Computed values

compound & space group & system & theory & remark & result \\
\hline
BiBaK (0001) surface & P6$_{3}$/mmc & - & r2SCAN+rVV10 & - & E$_{surf}$ 0.40 J/m2 \\
AgTiO$_{5}$As & Pna2$_{1}$ & - & r2SCAN+rVV10 & - & shear modulus 39 GPa; E 97 GPa \\
molybdenum(III) iodide (001) surface & Pmmn & - & r2SCAN+rVV10 & - & E$_{surf}$ 0.15 J/m2 \\
Ta2Ru4CdSn & P4/mmm & - & r2SCAN+rVV10 & - & bulk modulus K 250 GPa \\
Rh$_{3}$Li$_{2}$Si$_{5}$ (130) surface & Ibam & - & r²SCAN & - & electron work function 4.03 eV \\
Be$_{4}$Cu$_{3}$Pt (101) surface & I4/mmm & - & r²SCAN & - & electron work function 4.68 eV \\
Ge$_{2}$Se (110) surface & Cmmm & - & r²SCAN & - & E$_{surf}$ 0.50 J/m2 \\
Be$_{2}$Sr$_{4}$GeSi$_{3}$O$_{14}$ & Cm & - & r²SCAN & - & static relative permittivity 7.7 \\
Ti$_{3}$Tb$_{4}$O$_{12}$ (01$\bar{1}$) surface & P$\bar{1}$ & - & r²SCAN & - & E$_{surf}$ 1.24 J/m2 \\
actinium(III) oxide & P$\bar{3}$m1 & - & HSE06 & - & calculated lowest direct bandgap 5.21 eV; calculated E$_{g}$^SOC 4.80 eV \\
CaLi$_{2}$N & P3m1 & - & r²SCAN & - & formation energy -0.50 eV/atom \\
InTi$_{3}$O & Pm$\bar{3}$m & - & r²SCAN & - & D$_{calc}$ 6.11 g/cm^3; DOS at the Fermi level 0.63 per eV per atom \\
AlNaS$_{2}$ & Pbca & - & r2SCAN+rVV10 & - & D$_{calc}$ 2.18 g/cm^3; energy above the convex hull of competing phases 11 meV per atom; cohesive energy 4.17 eV/atom \\
CoScB$_{2}$O$_{6}$ (01$\bar{1}$2) surface & R$\bar{3}$ & non-spin-polarized & r²SCAN & - & E$_{surf}$ 1.39 J/m2 \\
TaSi2N4 & R3m & - & r²SCAN & the magnetic order is undecided & largest local moment 0.30 Bohr magnetons; μ$_{0M}$ 0.14 T; magnitude of the spin polarization at the Fermi level 76 %; energy of the lowest non-ferromagnetic order relative to the ferromagnetic state 0.0 meV per magnetic atom \\
GaO & Pbca & (100) surface & r²SCAN & - & E$_{surf}$ 1.21 J/m2 \\
cadmium metatantalate & Pmn2$_{1}$ & - & r2SCANh & - & optical permittivity ε$_{opt}$ 4.85; lowest zone-centre optical mode frequency 48 cm-1; highest optical phonon frequency for q → 0 including the nonanalytic term 955 cm-1 \\
aluminium phosphide (100) surface & P4$_{2}$/mnm & - & r2SCAN+rVV10 & - & valence band maximum below the vacuum level 5.98 eV \\
CdZnC$_{2}$N$_{4}$ & I$\bar{4}$2d & - & HSE06 & - & calculated band gap E$_{g}$ 3.70 eV \\
D022 Ni$_{3}$Ta & - & - & r²SCAN & - & calculated band gap E$_{g}$ 0.00 eV \\
garnet-type Mo$_{2}$Lu$_{3}$Li$_{3}$O$_{12}$ & - & temperature: 300 & Boltzmann equation in PET-MAD, on a structure that the potential relaxed and DFT didn't & - & mean lattice thermal conductivity κ$_{L}$ at room temperature (BTE, machine learning potential) 2.04 W/mK; largest principal value of the lattice thermal conductivity tensor at room temperature (machine learning interatomic potential, phonon BTE) 2.04 W/mK; lattice thermal conductivity along the least conductive direction at room temperature (BTE, machine-learned potential) 2.04 W/mK; κ$_{ph}$ anisotropy ratio (max/min, 300 K, MLFF + BTE) 1.00; MLIP-BTE average κ$_{lat}$ at room temperature with no isotope scattering 2.04 W/mK; avg. phonon linewidth/frequency (300 K, BTE, ML potential) 6.39 % \\
As$_{2}$TeS$_{2}$ & Pnn2 & - & r2SCAN+rVV10 & - & D$_{calc}$ 4.33 g/cm^3; energy above the convex hull of competing phases 20 meV per atom; cohesive energy 3.07 eV/atom \\
Sn$_{2}$MgF$_{6}$ & Pmn2$_{1}$ & - & r2SCAN+rVV10 & - & total magnetic moment per atom 0.00 Bohr magnetons per atom \\
aluminium diboride & P6/mmm & - & r2SCAN, quasi-harmonic to first order & - & r2SCAN-calculated average linear thermal expansivity at room temperature 10.3 10⁻⁶/K; average linear thermal expansion coefficient from 300 to 1000 K calculated with r2SCAN 13.0 10⁻⁶/K; mode-averaged Grüneisen parameter at room temperature calculated with the r²SCAN functional 1.78; α$_{V}$ B$_{T}$ (300 K, r²SCAN) 5.54 MPa/K \\